Relaxed structures from a DFT study of S on C's site next to Ti on Si's site in SiC (P63mc); 4H polytype

They can include metastable forms, forms that only their symmetry keeps from distorting, and reference structures, such as a clean host or a free molecule. Many lattices were held, and may come from another functional. Learned potentials proposed many of the starting structures, and made any amorphous part.

A supercell with the defect (47 C, 1 S, 47 Si and 1 Ti atoms, charge +2), relaxed in r2SCAN:
96
Lattice="9.2337 5.3311 0 -9.2337 5.3311 0 0 5.3311 10.0772" pbc="T T T"
S -1.537 2.667 1.703
C 1.576 2.667 1.881
C -6.152 5.328 1.885
C 3.075 5.328 1.884
C 6.143 5.297 1.889
C -3.098 5.364 1.89
C 0.02 5.364 1.889
C -4.614 7.995 1.89
C -1.539 8.002 1.893
C 1.536 7.995 1.89
C 4.581 7.999 1.881
C 0.014 10.628 1.889
Si -4.625 4.445 2.526
Si 1.549 4.445 2.526
Si 4.594 4.419 2.524
Si -6.124 7.097 2.521
Si -3.082 7.142 2.535
Si 0.006 7.142 2.535
Si 3.049 7.098 2.521
Si 1.564 9.75 2.524
Si -1.538 9.761 2.54
Si 0.198 1.665 2.572
Si -1.538 4.667 2.576
Si 5.961 6.997 2.572
C 1.545 4.439 4.41
C -1.538 4.455 4.415
C -6.154 7.102 4.409
C -3.072 7.114 4.441
C -0.003 7.114 4.44
C 3.079 7.102 4.408
C 6.146 7.105 4.41
C -4.618 9.77 4.414
C -1.537 9.767 4.443
C 1.544 9.77 4.414
C 4.614 9.77 4.41
C 0.013 12.435 4.409
Si -3.097 5.331 5.039
Si 0.021 5.331 5.039
Si 3.08 5.331 5.041
Si -7.678 8.002 5.044
Si -4.628 7.996 5.034
Si 1.552 7.996 5.034
Si 4.602 8.002 5.044
Si 7.696 7.997 5.019
Si -3.084 10.658 5.04
Si 0.009 10.657 5.04
Si 3.078 10.662 5.041
Si -1.538 7.996 5.079
C 0.02 5.311 6.911
C -4.645 7.99 6.912
C 1.568 7.99 6.911
C 4.616 7.996 6.919
C 6.135 10.642 6.91
C -6.156 10.662 6.925
C -3.086 10.689 6.912
C 0.009 10.69 6.911
C 3.079 10.662 6.926
C -1.539 13.327 6.906
C 1.54 13.328 6.919
C -1.539 7.996 7.068
Si -1.54 6.095 7.523
Si -3.189 8.948 7.526
Si 0.112 8.949 7.526
Si 1.545 6.218 7.555
Si -6.175 8.891 7.559
Si 3.096 8.891 7.56
Si 6.149 8.867 7.554
Si 4.609 11.549 7.556
Si -4.632 11.566 7.558
Si -1.539 11.559 7.551
Si 1.553 11.567 7.559
Si 0.006 14.198 7.554
Ti -1.538 7.996 9.315
C -1.538 6.031 9.408
C 1.536 6.221 9.449
C 6.146 8.858 9.448
C -3.238 8.98 9.412
C 0.163 8.982 9.41
C -4.635 11.573 9.45
C -1.539 11.554 9.447
C 1.558 11.575 9.45
C 4.619 11.551 9.449
C 0.008 14.19 9.448
C -6.184 8.891 9.451
C 3.107 8.89 9.451
Si 1.586 7.995 10.063
Si 4.618 7.997 10.072
Si 6.133 10.621 10.066
Si -6.155 10.662 10.069
Si -3.099 10.706 10.066
Si 0.023 10.707 10.066
Si 3.079 10.662 10.068
Si -1.538 13.33 10.071
Si 1.537 13.328 10.073
Si 4.572 13.326 10.064
Si 0.024 15.953 10.066

A supercell with the defect (47 C, 1 S, 47 Si and 1 Ti atoms, charge +2), relaxed in HSE06:
96
Lattice="9.2337 5.3311 0 -9.2337 5.3311 0 0 5.3311 10.0772" pbc="T T T"
S -1.537 2.666 1.704
C 1.576 2.667 1.88
C -6.153 5.328 1.885
C 3.075 5.328 1.884
C 6.143 5.297 1.89
C -3.098 5.364 1.89
C 0.02 5.364 1.89
C -4.614 7.995 1.89
C -1.539 8.001 1.894
C 1.536 7.995 1.89
C 4.581 7.999 1.881
C 0.014 10.627 1.889
Si -4.625 4.445 2.526
Si 1.549 4.445 2.526
Si 4.594 4.419 2.524
Si -6.124 7.097 2.521
Si -3.082 7.142 2.535
Si 0.006 7.142 2.535
Si 3.049 7.098 2.521
Si 1.564 9.749 2.524
Si -1.538 9.76 2.541
Si 0.199 1.665 2.572
Si -1.538 4.668 2.576
Si 5.96 6.997 2.573
C 1.545 4.439 4.41
C -1.538 4.455 4.416
C -6.154 7.102 4.408
C -3.072 7.114 4.441
C -0.003 7.114 4.441
C 3.079 7.101 4.408
C 6.146 7.105 4.41
C -4.618 9.77 4.414
C -1.537 9.767 4.444
C 1.544 9.77 4.414
C 4.614 9.77 4.41
C 0.013 12.436 4.41
Si -3.097 5.33 5.039
Si 0.021 5.33 5.038
Si 3.08 5.33 5.04
Si -7.678 8.002 5.044
Si -4.628 7.996 5.033
Si 1.553 7.995 5.033
Si 4.602 8.002 5.044
Si 7.696 7.997 5.019
Si -3.085 10.658 5.039
Si 0.009 10.658 5.039
Si 3.078 10.662 5.041
Si -1.538 7.996 5.081
C 0.021 5.311 6.911
C -4.645 7.989 6.911
C 1.568 7.989 6.911
C 4.616 7.996 6.919
C 6.135 10.642 6.91
C -6.156 10.662 6.925
C -3.086 10.69 6.912
C 0.009 10.69 6.911
C 3.078 10.662 6.926
C -1.539 13.328 6.906
C 1.54 13.328 6.919
C -1.539 7.996 7.072
Si -1.539 6.094 7.523
Si -3.19 8.949 7.525
Si 0.112 8.95 7.525
Si 1.545 6.218 7.555
Si -6.175 8.891 7.559
Si 3.096 8.891 7.559
Si 6.149 8.867 7.554
Si 4.609 11.549 7.556
Si -4.632 11.566 7.558
Si -1.539 11.559 7.551
Si 1.553 11.567 7.559
Si 0.006 14.198 7.554
Ti -1.538 7.997 9.311
C -1.538 6.038 9.408
C 1.536 6.221 9.449
C 6.147 8.859 9.448
C -3.234 8.978 9.411
C 0.158 8.979 9.41
C -4.634 11.572 9.45
C -1.539 11.555 9.447
C 1.557 11.575 9.45
C 4.619 11.551 9.449
C 0.008 14.191 9.448
C -6.183 8.891 9.451
C 3.106 8.891 9.45
Si 1.586 7.995 10.063
Si 4.618 7.997 10.072
Si 6.132 10.622 10.066
Si -6.155 10.661 10.068
Si -3.099 10.706 10.066
Si 0.022 10.708 10.066
Si 3.078 10.662 10.067
Si -1.538 13.33 10.071
Si 1.537 13.328 10.072
Si 4.572 13.326 10.063
Si 0.024 15.953 10.066

A supercell with the defect (47 C, 1 S, 47 Si and 1 Ti atoms, charge +2), relaxed in PBEsol:
96
Lattice="9.2337 5.3311 0 -9.2337 5.3311 0 0 5.3311 10.0772" pbc="T T T"
S -1.536 2.667 1.673
C 1.576 2.669 1.88
C -6.153 5.328 1.885
C 3.076 5.328 1.884
C 6.145 5.296 1.889
C -3.1 5.363 1.89
C 0.022 5.364 1.889
C -4.614 7.995 1.891
C -1.539 8 1.894
C 1.536 7.995 1.891
C 4.581 8.001 1.88
C 0.012 10.626 1.889
Si -4.626 4.445 2.526
Si 1.55 4.445 2.526
Si 4.595 4.42 2.525
Si -6.125 7.097 2.521
Si -3.081 7.141 2.537
Si 0.005 7.141 2.537
Si 3.05 7.097 2.521
Si -1.538 9.759 2.542
Si 1.564 9.751 2.525
Si 0.194 1.668 2.57
Si -1.538 4.662 2.574
Si 5.965 7 2.57
C 1.545 4.439 4.409
C -1.538 4.453 4.416
C -6.155 7.102 4.408
C -3.071 7.114 4.442
C -0.004 7.114 4.442
C 3.08 7.101 4.408
C 6.148 7.107 4.41
C -4.617 9.771 4.414
C -1.537 9.766 4.444
C 1.543 9.77 4.414
C 4.613 9.77 4.41
C 0.011 12.437 4.41
Si -3.097 5.33 5.038
Si 0.021 5.33 5.038
Si 3.08 5.331 5.041
Si -7.679 8.002 5.043
Si -4.628 7.996 5.033
Si 1.552 7.996 5.033
Si 4.603 8.002 5.043
Si 7.696 7.998 5.02
Si -3.084 10.659 5.039
Si 0.008 10.658 5.039
Si 3.078 10.662 5.041
Si -1.538 7.996 5.084
C 0.022 5.311 6.911
C -4.646 7.988 6.912
C 1.569 7.988 6.912
C 4.616 7.996 6.919
C 6.133 10.642 6.911
C -6.156 10.661 6.926
C -3.085 10.692 6.913
C 0.007 10.692 6.912
C 3.078 10.662 6.926
C -1.539 13.329 6.907
C 1.539 13.328 6.919
C -1.539 7.996 7.069
Si -1.54 6.095 7.523
Si -3.189 8.948 7.526
Si 0.112 8.949 7.525
Si 1.546 6.217 7.556
Si -6.175 8.891 7.56
Si 3.096 8.891 7.56
Si 6.149 8.867 7.555
Si 4.609 11.548 7.557
Si -4.632 11.566 7.56
Si -1.54 11.561 7.553
Si 1.553 11.567 7.56
Si 0.005 14.198 7.556
Ti -1.537 7.996 9.292
C -1.538 6.035 9.412
C 1.537 6.22 9.45
C 6.146 8.858 9.448
C -3.234 8.978 9.416
C 0.159 8.98 9.414
C -1.539 11.556 9.448
C 0.008 14.19 9.449
C -6.183 8.89 9.451
C 3.106 8.89 9.451
C -4.635 11.572 9.45
C 1.558 11.575 9.45
C 4.618 11.55 9.45
Si 1.586 7.993 10.064
Si 4.618 7.996 10.074
Si 6.131 10.622 10.067
Si -6.154 10.661 10.069
Si -3.097 10.707 10.068
Si 0.021 10.709 10.068
Si 3.078 10.661 10.068
Si -1.538 13.331 10.072
Si 1.537 13.328 10.074
Si 4.572 13.324 10.065
Si 0.026 15.954 10.067

A supercell with the defect (47 C, 1 S, 47 Si and 1 Ti atoms, charge +2), relaxed in RPBE:
96
Lattice="9.2337 5.3311 0 -9.2337 5.3311 0 0 5.3311 10.0772" pbc="T T T"
S -1.537 2.667 1.691
C 1.576 2.669 1.879
C -6.153 5.328 1.884
C 3.076 5.328 1.883
C 6.145 5.296 1.889
C -3.1 5.363 1.889
C 0.022 5.364 1.889
C -4.614 7.995 1.891
C -1.539 8 1.893
C 1.536 7.995 1.891
C 4.58 8.001 1.88
C 0.012 10.626 1.889
Si -4.626 4.446 2.526
Si 1.55 4.445 2.526
Si 4.595 4.42 2.525
Si -6.125 7.097 2.521
Si -3.081 7.141 2.537
Si 0.005 7.141 2.537
Si 3.05 7.097 2.521
Si -1.538 9.759 2.542
Si 1.564 9.75 2.525
Si 0.197 1.666 2.572
Si -1.538 4.666 2.576
Si 5.962 6.998 2.572
C 1.545 4.439 4.409
C -1.538 4.453 4.417
C -6.155 7.102 4.408
C -3.071 7.114 4.441
C -0.004 7.114 4.441
C 3.08 7.101 4.408
C 6.148 7.107 4.411
C -4.618 9.771 4.414
C -1.537 9.767 4.443
C 1.543 9.77 4.414
C 4.614 9.77 4.409
C 0.012 12.437 4.411
Si -3.097 5.331 5.038
Si 0.021 5.331 5.038
Si 3.08 5.331 5.041
Si -7.679 8.002 5.043
Si -4.628 7.996 5.033
Si 1.552 7.995 5.032
Si 4.603 8.002 5.043
Si 7.696 7.998 5.02
Si -3.084 10.658 5.039
Si 0.008 10.658 5.039
Si 3.078 10.662 5.041
Si -1.538 7.996 5.083
C 0.023 5.311 6.911
C -4.646 7.988 6.911
C 1.569 7.988 6.911
C 4.616 7.996 6.919
C 6.133 10.642 6.91
C -6.156 10.661 6.926
C -3.085 10.692 6.912
C 0.007 10.692 6.911
C 3.078 10.662 6.926
C -1.539 13.328 6.907
C 1.539 13.328 6.919
C -1.539 7.996 7.064
Si -1.54 6.094 7.522
Si -3.189 8.949 7.524
Si 0.112 8.949 7.524
Si 1.546 6.217 7.556
Si -6.175 8.891 7.56
Si 3.096 8.891 7.56
Si 6.149 8.867 7.555
Si 4.609 11.549 7.557
Si -4.632 11.566 7.559
Si -1.539 11.56 7.553
Si 1.553 11.566 7.56
Si 0.005 14.198 7.555
Ti -1.538 7.997 9.306
C -1.538 6.03 9.411
C 1.536 6.22 9.449
C 6.146 8.857 9.448
C -3.24 8.981 9.414
C 0.164 8.983 9.412
C -4.636 11.573 9.45
C -1.539 11.555 9.448
C 1.559 11.576 9.45
C 4.619 11.551 9.449
C 0.008 14.189 9.448
C -6.184 8.891 9.451
C 3.108 8.891 9.45
Si 1.587 7.994 10.063
Si 4.618 7.996 10.073
Si 6.131 10.621 10.067
Si -6.155 10.661 10.068
Si -3.098 10.708 10.067
Si 0.022 10.71 10.067
Si 3.079 10.661 10.067
Si -1.538 13.33 10.072
Si 1.537 13.328 10.074
Si 4.57 13.325 10.064
Si 0.026 15.952 10.067
